First-principles data

When a Ga atom (neighbours O at 1.88, 1.89, 1.99 and 2.23 Å; H at 1.64 Å; nearest metal Zn at 2.93 Å; 1.64 Å from the defect) at an O vacancy with one H 3.7 Å away (charge -1; as H on metal; the missing O was bonded to 1 In, 1 Ga and 1 Zn; the metals nearest to the vacant site are In at 2.2 Å, In at 2.6 Å, Ga at 3.3 Å, Zn at 3.6 Å and Ga at 3.8 Å) in amorphous indium gallium zinc oxide with an atomic ratio of In:Ga:Zn = 2:1:1 is calculated with HSE06 ΔSCF on r2SCAN geometries (remark: not checked against measurements; a learned potential made the glass; it may ionize in a larger cell; metals trap two of the electrons, and in HSE06 such forms are almost never as stable as charge +1; includes a lasting rearrangement of the glass; without the cell's charged background, about 0.2 eV higher per unit of positive charge), the EB(Ga 2p) − ⟨EB(Ga 2p, defect-free film)⟩ is -0.51 eV.
We ran HSE06 ΔSCF on a Ga atom (bonded to 3 N at 1.85 to 1.88 Å; 2.4 Å from the defect's centre; 4.1 Å into the Al0.25Ga0.75N from the interface at the N face (000-1) of Al0.25Ga0.75N) at an N vacancy (charge +3; 3.3 Å into the Al0.25Ga0.75N from the interface at the N face (000-1) of Al0.25Ga0.75N) in a stack of polar-oriented Al0.25Ga0.75N with Si3N4 overlayers (remark: atoms' shifts narrowly missed their lab check; one small model of the interface; not converged with the cell's size) and found that its change in the same atom's Ga 2p binding energy on introducing the defect is 1.81 eV.
When a Ga atom (neighbours O at 1.82, 1.85 and 1.90 Å; H at 1.64 Å; nearest metal Ga at 3.03 Å; 1.64 Å from the defect) at an O vacancy holding one H (charge -1; as H on metal; the missing O was bonded to 1 Ga and 2 Zn; nearest metals Ga at 1.8 Å, Zn at 1.9 Å, Zn at 2.5 Å, Ga at 2.9 Å and Zn at 3.4 Å) in amorphous indium gallium zinc oxide with an atomic ratio of In:Ga:Zn = 1:3:6 is calculated with r2SCAN ΔSCF (remark: not checked against measurements; a learned potential made the glass; it may ionize in a larger cell; metals trap two of the electrons, and in HSE06 such forms are almost never as stable as charge +1; without the cell's charged background, about 0.2 eV higher per unit of positive charge), the EB(Ga 2p) − ⟨EB(Ga 2p, defect-free film)⟩ is -0.20 eV.
We ran HSE06 ΔSCF on r2SCAN geometries on a Ga atom (neighbours O at 1.81, 1.84 and 1.90 Å; H at 1.66 Å; nearest metal In at 3.06 Å; 1.66 Å from the defect) at an O vacancy holding two H (charge +2; as one H on metal and a hydroxyl; the missing O was bonded to 2 In and 2 Ga; nearest metals Ga at 1.9 Å, In at 2.2 Å, In at 2.3 Å, Ga at 3.3 Å and Ga at 3.5 Å) in amorphous oxide of In and Ga in the atomic ratio 2:1 (remark: not checked against measurements; a learned potential made the glass; without the cell's charged background, about 0.2 eV higher per unit of positive charge) and found that its EB(Ga 2p) − ⟨EB(Ga 2p, defect-free film)⟩ is 0.24 eV.
When a Ga atom (neighbours O at 1.92, 1.95, 2.06 and 2.09 Å; H at 1.54 Å; nearest metal Ga at 3.02 Å; 1.54 Å from the defect) at an O vacancy holding one H (charge -1; as H on metal; the missing O was bonded to 3 Ga; nearest metals Ga at 1.6 Å, Ga at 1.7 Å, Ga at 2.1 Å, Ga at 3.2 Å and Ga at 3.6 Å) in amorphous oxide of Ga and Zn in the atomic ratio 5:1 is calculated with HSE06 ΔSCF on r2SCAN geometries (remark: not checked against measurements; a learned potential made the glass; metals trap two of the electrons; without the cell's charged background, about 0.2 eV higher per unit of positive charge), the EB(Ga 2p) − ⟨EB(Ga 2p, defect-free film)⟩ is -0.43 eV.
We ran HSE06 ΔSCF on a Ga atom (bonded to 3 N at 1.93 to 1.96 Å; 1.9 Å from the defect's centre; 4.4 Å into the GaN from the interface) (the higher in binding energy of 2 such) at an N vacancy (charge +1; 3.4 Å into the GaN from the interface) in a stack of SiO2/GaN(1-100) interface (remark: atoms' shifts narrowly missed their lab check; one small model of the interface) and found that its ΔBE(Ga 2p) vs. the interior average of defect-free GaN is 0.58 eV.
We ran LAK ΔSCF on r2SCAN geometries on a Ga atom (with a share of the trapped electrons; neighbours O at 1.87, 1.97 and 1.98 Å; nearest metal Zn at 2.60 Å; 1.54 Å from the defect) at an O vacancy with one H 2.0 Å away (charge -1; as H on metal; the missing O was bonded to 2 Ga and 2 Zn; the metals nearest to the vacant site are Ga at 1.5 Å, Zn at 1.6 Å, Ga at 2.0 Å, Zn at 2.7 Å and Zn at 2.8 Å) in amorphous Ga-Zn oxide (Ga:Zn = 2:1) (remark: not checked against measurements; a learned potential made the glass; metals trap two of the electrons; without the cell's charged background, about 0.2 eV higher per unit of positive charge) and found that its EB(Ga 2p) − ⟨EB(Ga 2p, defect-free film)⟩ is -0.91 eV.
We ran LAK ΔSCF on r2SCAN geometries on a Ga atom (neighbours O at 1.81, 1.87, 1.93, 2.03 and 2.05 Å; nearest metal Ga at 2.88 Å; 2.51 Å from the defect) at interstitial H (charge +1; as a hydroxyl; nearest metals Ga at 2.5 Å, Ga at 2.5 Å, Ga at 2.8 Å, Ga at 2.8 Å and In at 3.0 Å) in amorphous In-Ga-Zn oxide (In:Ga:Zn = 1:4:1) (remark: not checked against measurements; a learned potential made the glass; without the cell's charged background, about 0.2 eV higher per unit of positive charge) and found that its EB(Ga 2p) − ⟨EB(Ga 2p, defect-free film)⟩ is -0.19 eV.
When a Ga atom (neighbours O at 1.85, 1.88, 1.92, 1.94 and 2.23 Å; nearest metal Zn at 2.91 Å; 2.34 Å from the defect) at an O vacancy (charge +2; the missing O was bonded to 2 In and 1 Ga; nearest metals Ga at 2.3 Å, In at 2.5 Å, Zn at 2.6 Å, In at 2.9 Å and Zn at 3.2 Å) in amorphous InGaZnO4 (cooled at 3 K/ps) is calculated with r2SCAN ΔSCF (remark: not checked against measurements; a learned potential made the glass; includes a lasting rearrangement of the glass; without the cell's charged background, about 0.2 eV higher per unit of positive charge), the EB(Ga 2p) − ⟨EB(Ga 2p, defect-free film)⟩ is 0.34 eV.
When a Ga atom (bonded to 3 O at 1.88 to 2.10 Å and 1 Zn at 2.46 Å; 1.4 Å from the defect's centre; 2.7 Å into the amorphous InGaZnO4 from the interface) at an O vacancy (charge 0; 3.9 Å into the amorphous InGaZnO4 from the interface) in a stack of amorphous Al2O3 on amorphous InGaZnO4 is calculated with PBEsol ΔSCF on HSE06 geometries (remark: atoms' shifts narrowly missed their lab check; one small model of the interface; includes a wider rearrangement of the stack), the change in the same atom's Ga 2p binding energy on introducing the defect is -0.83 eV, the Ga 2p ΔBE, initial-state part (with defect minus without, same atom) is -0.06 eV and the screening part of the defect-induced Ga 2p core-level shift (same atom, with vs. without the defect) is -0.77 eV.
We ran r2SCAN ΔSCF on a Ga atom (neighbours O at 1.84, 1.85 and 1.91 Å; H at 1.64 Å; nearest metal Zn at 2.71 Å; 1.64 Å from the defect) at an O vacancy holding one H (charge +1; as H on metal; the missing O was bonded to 2 In and 1 Ga; nearest metals Ga at 1.9 Å, In at 2.3 Å, In at 2.3 Å, Zn at 3.0 Å and In at 3.7 Å) in amorphous indium gallium zinc oxide with an atomic ratio of In:Ga:Zn = 1:2:1 (remark: not checked against measurements; a learned potential made the glass; without the cell's charged background, about 0.2 eV higher per unit of positive charge) and found that its EB(Ga 2p) − ⟨EB(Ga 2p, defect-free film)⟩ is 0.20 eV.
When a Ga atom (neighbours O at 1.82, 1.86 and 1.93 Å; H at 1.56 Å; nearest metal Zn at 2.84 Å; 1.56 Å from the defect) at an O vacancy holding one H (charge -1; as H on metal; the missing O was bonded to 1 In, 1 Ga and 1 Zn; nearest metals Ga at 1.8 Å, Zn at 2.5 Å, In at 2.6 Å, Zn at 3.0 Å and In at 3.5 Å) in amorphous indium gallium zinc oxide with an atomic ratio of In:Ga:Zn = 4:2:3 is calculated with HSE06 ΔSCF on r2SCAN geometries (remark: not checked against measurements; a learned potential made the glass; it may ionize in a larger cell; metals trap two of the electrons, and in HSE06 such forms are almost never as stable as charge +1; without the cell's charged background, about 0.2 eV higher per unit of positive charge), the EB(Ga 2p) − ⟨EB(Ga 2p, defect-free film)⟩ is 0.21 eV.
When a Ga atom (neighbours O at 1.85, 1.85 and 1.92 Å; H at 1.54 Å; nearest metal Ga at 3.08 Å; 1.54 Å from the defect) at an O vacancy holding two H (charge 0; as two H on metals; the missing O was bonded to 2 Ga and 1 Zn; nearest metals Ga at 1.7 Å, Ga at 2.9 Å, Ga at 3.1 Å, Zn at 3.6 Å and Ga at 3.7 Å) in amorphous oxide of Ga and Zn in the atomic ratio 1:1 is calculated with r2SCAN ΔSCF (remark: not checked against measurements; a learned potential made the glass; includes a lasting rearrangement of the glass), the EB(Ga 2p) − ⟨EB(Ga 2p, defect-free film)⟩ is -0.20 eV.
We ran r2SCAN ΔSCF on a Ga atom (with a share of the trapped electrons; neighbours O at 1.89, 2.00 and 2.04 Å; nearest metal Ga at 2.83 Å; 1.51 Å from the defect) at an O vacancy (charge 0; the missing O was bonded to 4 Ga; nearest metals Ga at 1.5 Å, Ga at 2.0 Å, Ga at 2.3 Å, Ga at 2.4 Å and Ga at 3.3 Å) in amorphous oxide of In and Ga in the atomic ratio 1:5 (remark: not checked against measurements; a learned potential made the glass) and found that its EB(Ga 2p) − ⟨EB(Ga 2p, defect-free film)⟩ is -0.77 eV.
When a Ga atom (with a share of the trapped electrons; neighbours O at 1.84, 1.91 and 1.96 Å; nearest metal Ga at 2.54 Å; 3.81 Å from the defect) at an O vacancy holding one H (charge -1; as H on metal; the missing O was bonded to 2 In and 2 Ga; nearest metals Ga at 1.7 Å, Ga at 1.9 Å, In at 2.9 Å, In at 3.4 Å and In at 3.4 Å) in amorphous In-Ga-Zn oxide (In:Ga:Zn = 3:2:1) is calculated with LAK ΔSCF on r2SCAN geometries (remark: not checked against measurements; a learned potential made the glass; it may ionize in a larger cell; metals trap two of the electrons, and in HSE06 such forms are almost never as stable as charge +1; includes a lasting rearrangement of the glass; without the cell's charged background, about 0.2 eV higher per unit of positive charge), the EB(Ga 2p) − ⟨EB(Ga 2p, defect-free film)⟩ is -0.51 eV.
We ran PBEsol ΔSCF on HSE06 geometries on a Ga atom (bonded to 3 N at 1.92 to 1.93 Å; 2.0 Å from the defect's centre; 5.9 Å into the GaN from the interface at the Ga face (0001) of GaN) at an N vacancy (charge +1; 6.0 Å into the GaN from the interface at the N face (000-1) of GaN) in a stack of Si3N4 on the polar faces of GaN (remark: atoms' shifts narrowly missed their lab check; one small model of the interface) and found that its change in the same atom's Ga 2p binding energy on introducing the defect is 0.56 eV, its Ga 2p ΔBE, initial-state part (with defect minus without, same atom) is 0.96 eV and its screening part of the defect-induced Ga 2p core-level shift (same atom, with vs. without the defect) is -0.40 eV.
When a Ga atom (neighbours O at 1.82, 1.84 and 1.88 Å; H at 1.56 Å; nearest metal Ga at 2.98 Å; 1.56 Å from the defect) at an O vacancy holding one H (charge -1; as H on metal; the missing O was bonded to 2 In and 1 Ga; nearest metals Ga at 1.9 Å, In at 2.3 Å, In at 2.5 Å, In at 3.6 Å and Ga at 3.7 Å) in amorphous oxide of In and Ga in the atomic ratio 1:1 is calculated with r2SCAN ΔSCF (remark: not checked against measurements; a learned potential made the glass; it may ionize in a larger cell; metals trap two of the electrons, and in HSE06 such forms are almost never as stable as charge +1; without the cell's charged background, about 0.2 eV higher per unit of positive charge), the EB(Ga 2p) − ⟨EB(Ga 2p, defect-free film)⟩ is -0.18 eV.
We ran r2SCAN ΔSCF on a Ga atom (neighbours O at 1.83, 1.83 and 1.85 Å; H at 1.60 Å; nearest metal Ga at 2.69 Å; 1.6 Å from the defect) at interstitial H (charge -1; as H on metal; nearest metals Ga at 1.6 Å, Ga at 2.0 Å, Ga at 3.1 Å, Ga at 3.6 Å and Ga at 3.6 Å) in amorphous Ga2O3 (remark: not checked against measurements; a learned potential made the glass; usually not the lowest form at this charge; without the cell's charged background, about 0.2 eV higher per unit of positive charge) and found that its EB(Ga 2p) − ⟨EB(Ga 2p, defect-free film)⟩ is -0.47 eV.
When a metal with a share of the trapped electrons at an O vacancy holding one H (charge -1; with two electrons trapped on metals) in amorphous indium gallium zinc oxide with an atomic ratio of In:Ga:Zn = 1:1:2 is calculated with r2SCAN ΔSCF (remark: not checked against measurements; a learned potential made the glass; without the cell's charged background, about 0.2 eV higher per unit of positive charge; some sites may ionize in a larger cell; some sites include a lasting rearrangement of the glass; most sites are probably less stable than at charge +1), the average Ga 2p chemical shift at 12 gallium sites from the mean gallium binding energy in the defect-free film is -0.61 eV, the lower end of the range of Ga 2p binding-energy shifts ΔEb at 12 Ga sites (zero at the Ga mean of the film without defects) is -1.03 eV, the Ga 2p core-level shift (CLS) from the mean Ga 2p BE of the defect-free film, maximum across the 12 sites that are Ga is -0.15 eV, the average In 3d chemical shift at 23 indium sites from the mean indium binding energy in the defect-free film is -0.37 eV, the lower end of the range of In 3d binding-energy shifts ΔEb at 23 In sites (zero at the In mean of the film without defects) is -0.81 eV and the In 3d core-level shift (CLS) from the mean In 3d BE of the defect-free film, maximum across the 23 sites that are In is 0.09 eV.
We ran HSE06 ΔSCF on r2SCAN geometries on a Ga atom (with a share of the trapped electrons; neighbours O at 1.88, 1.96 and 2.00 Å; nearest metal In at 2.77 Å; 1.57 Å from the defect) at an O vacancy holding one H (charge -1; as H on metal; the missing O was bonded to 3 Ga; nearest metals Ga at 1.6 Å, In at 2.2 Å, Ga at 2.3 Å, Ga at 2.9 Å and Ga at 3.4 Å) in amorphous oxide of In and Ga in the atomic ratio 1:2 (remark: not checked against measurements; a learned potential made the glass; metals trap two of the electrons, and in HSE06 such forms are almost never as stable as charge +1; without the cell's charged background, about 0.2 eV higher per unit of positive charge) and found that its EB(Ga 2p) − ⟨EB(Ga 2p, defect-free film)⟩ is -0.66 eV.
When a Ga atom (bonded to 1 O at 1.84 Å and 3 N at 1.94 Å; bonded to the added O; 1.1 Å into the Al0.25Ga0.75N from the interface at the Ga face (0001) of Al0.25Ga0.75N) at a Ga dangling bond (backed by three N) with added OH (charge 0; 0.3 Å into the amorphous Al2O3 from the interface at the Ga face (0001) of Al0.25Ga0.75N) in a stack of Al2O3/Al0.25Ga0.75N(0001) interface is calculated with HSE06 ΔSCF (remark: atoms' shifts narrowly missed their lab check; one small model of the interface; the glass has partly ordered), the change in the same atom's Ga 2p binding energy on introducing the defect is 0.44 eV.
We ran r2SCAN ΔSCF on a Ga atom (neighbours O at 1.83, 1.93 and 1.93 Å; H at 1.59 Å; nearest metal Zn at 2.80 Å; 1.59 Å from the defect) at an O vacancy holding one H (charge -1; as H on metal; the missing O was bonded to 2 In and 1 Ga; nearest metals Ga at 2.0 Å, In at 2.4 Å, In at 2.4 Å, Zn at 3.1 Å and Ga at 3.1 Å) in amorphous In-Ga-Zn oxide (In:Ga:Zn = 2:1:3) (remark: not checked against measurements; a learned potential made the glass; it may ionize in a larger cell; metals trap two of the electrons, and in HSE06 such forms are almost never as stable as charge +1; includes a lasting rearrangement of the glass; without the cell's charged background, about 0.2 eV higher per unit of positive charge) and found that its EB(Ga 2p) − ⟨EB(Ga 2p, defect-free film)⟩ is -0.22 eV.
When the nearest metal to an H on metal at interstitial H (charge -1) in amorphous In-Ga oxide (In:Ga = 3:1) is calculated with LAK ΔSCF on r2SCAN geometries (remark: not checked against measurements; a learned potential made the glass; without the cell's charged background, about 0.2 eV higher per unit of positive charge; some sites include a lasting rearrangement of the glass; most sites probably have a lower form), the average Ga 2p chemical shift at 8 gallium sites from the mean gallium binding energy in the defect-free film is -0.32 eV, the lower end of the range of Ga 2p binding-energy shifts ΔEb at 8 Ga sites (zero at the Ga mean of the film without defects) is -0.58 eV, the Ga 2p core-level shift (CLS) from the mean Ga 2p BE of the defect-free film, maximum across the 8 sites that are Ga is 0.04 eV, the site-averaged gallium 2p core-electron binding energy shift (ΔCEBE) for the 4 sites bonded to 3 oxygen and 1 hydrogen atoms, relative to the gallium mean in the defect-free film is -0.18 eV and the site-averaged gallium 2p core-electron binding energy shift (ΔCEBE) for the 4 sites bonded to 4 oxygen and 1 hydrogen atoms, relative to the gallium mean in the defect-free film is -0.45 eV.
We ran PBEsol ΔSCF on HSE06 geometries on a Ga atom (bonded to 3 O at 1.85 to 1.92 Å and 1 In at 2.77 Å; 1.5 Å from the defect's centre; 6.8 Å into the amorphous InGaZnO4 from the interface) at an O vacancy (charge 0; 6.3 Å into the amorphous InGaZnO4 from the interface) in a stack of a-HfO2-coated a-InGaZnO4 (remark: atoms' shifts narrowly missed their lab check; one small model of the interface; includes a wider rearrangement of the stack) and found that its change in the same atom's Ga 2p binding energy on introducing the defect is -0.29 eV, its Ga 2p ΔBE, initial-state part (with defect minus without, same atom) is 0.32 eV and its screening part of the defect-induced Ga 2p core-level shift (same atom, with vs. without the defect) is -0.61 eV.
We ran HSE06 ΔSCF on r2SCAN geometries on a Ga atom (with a share of the trapped electrons; neighbours O at 1.93, 1.97, 2.04 and 2.25 Å; nearest metal Ga at 2.38 Å; 4.48 Å from the defect) at interstitial H (charge -1; as a hydroxyl; nearest metals Ga at 2.1 Å, Ga at 2.3 Å, In at 2.4 Å, Zn at 2.7 Å and Zn at 3.2 Å) in amorphous indium gallium zinc oxide with an atomic ratio of In:Ga:Zn = 2:3:1 (remark: not checked against measurements; a learned potential made the glass; the structure isn't a minimum in HSE06; metals trap two of the electrons, and in HSE06 such forms are almost never as stable as charge +1; without the cell's charged background, about 0.2 eV higher per unit of positive charge) and found that its EB(Ga 2p) − ⟨EB(Ga 2p, defect-free film)⟩ is -0.61 eV.
When C on As's site next to interstitial Li in zinc-blende GaAs (F-43m) (charge 0, atom: Ga with 1 C at 2.10 Å, 3 As at 2.48 to 2.59 Å and 1 Li at 2.62 Å, 2.1 Å from the defect) is calculated with PBEsol ΔSCF on r2SCAN geometries (remark: such values missed their lab check, which had only other elements; one k-point can split like atoms by about 0.3 eV), the Ga 2p core-level binding energy shift from the defect-free crystal is 0.03 eV.
We ran LAK ΔSCF on r2SCAN geometries on a Ga atom (with a share of the trapped electrons; neighbours O at 1.88, 1.94, 1.96 and 2.11 Å; nearest metal Ga at 2.56 Å; 1.87 Å from the defect) at an O vacancy holding one H (charge -1; as H on metal; the missing O was bonded to 3 Ga; nearest metals Ga at 1.5 Å, Ga at 1.9 Å, Ga at 2.0 Å, Zn at 2.5 Å and Zn at 3.4 Å) in amorphous Ga-Zn oxide (Ga:Zn = 1:2) (remark: not checked against measurements; a learned potential made the glass; it may ionize in a larger cell; metals trap two of the electrons, and in HSE06 such forms are almost never as stable as charge +1; without the cell's charged background, about 0.2 eV higher per unit of positive charge) and found that its EB(Ga 2p) − ⟨EB(Ga 2p, defect-free film)⟩ is -0.88 eV.
We ran HSE06 ΔSCF on r2SCAN geometries on a Ga atom (with a share of the trapped electrons; neighbours O at 1.84, 1.89 and 1.90 Å; nearest metal Ga at 2.50 Å; 1.58 Å from the defect) at an O vacancy with one H 2.2 Å away (charge -1; as H on metal; the missing O was bonded to 3 Ga; the metals nearest to the vacant site are Ga at 1.6 Å, Ga at 1.6 Å, Ga at 2.5 Å, Ga at 3.2 Å and Ga at 3.3 Å) in amorphous indium gallium zinc oxide with an atomic ratio of In:Ga:Zn = 1:3:2 (remark: not checked against measurements; a learned potential made the glass; metals trap two of the electrons, and in HSE06 such forms are almost never as stable as charge +1; without the cell's charged background, about 0.2 eV higher per unit of positive charge) and found that its EB(Ga 2p) − ⟨EB(Ga 2p, defect-free film)⟩ is -0.43 eV.
When a Ga atom (bonded to 3 N at 1.91 to 1.93 Å and 1 O at 1.99 Å; 3.9 Å from the defect's centre; 0.9 Å into the GaN from the interface at the Ga face (0001) of GaN) at an O vacancy with added H (charge +3; 2.7 Å into the amorphous Al2O3 from the interface at the Ga face (0001) of GaN) in a stack of Al2O3/GaN(0001) interface is calculated with r2SCAN ΔSCF on HSE06 geometries (remark: atoms' shifts narrowly missed their lab check; one small model of the interface; the glass has partly ordered; includes a wider rearrangement of the stack; atoms move off their sites; the passivant doesn't stay bonded at the defect), the ΔBE(Ga 2p) vs. the interior average of defect-free GaN is 1.23 eV.
We ran HSE06 ΔSCF on r2SCAN geometries on an arsenic dopant on a nitrogen site paired with a lithium interstitial defect in wurtzite GaN (charge +1, atom: Ga with 3 N at 1.89 to 1.99 Å, 1 As at 2.28 Å and 1 Li at 2.36 Å, 2.3 Å from the defect) (remark: such values missed their lab check, which had only other elements) and found that its Ga 2p core-level binding energy shift from the defect-free crystal is 0.51 eV.
We ran r2SCAN ΔSCF on a Ga atom (neighbours O at 1.85, 1.85, 2.03 and 2.12 Å; H at 1.66 Å; nearest metal In at 3.04 Å; 1.66 Å from the defect) at an O vacancy holding two H (charge +2; as one H on metal and a hydroxyl; the missing O was bonded to 3 In and 1 Ga; nearest metals Ga at 1.8 Å, In at 2.2 Å, In at 2.5 Å, In at 2.8 Å and In at 3.6 Å) in amorphous indium gallium zinc oxide with an atomic ratio of In:Ga:Zn = 10:1:1 (remark: not checked against measurements; a learned potential made the glass; includes a lasting rearrangement of the glass; without the cell's charged background, about 0.2 eV higher per unit of positive charge) and found that its EB(Ga 2p) − ⟨EB(Ga 2p, defect-free film)⟩ is 0.10 eV.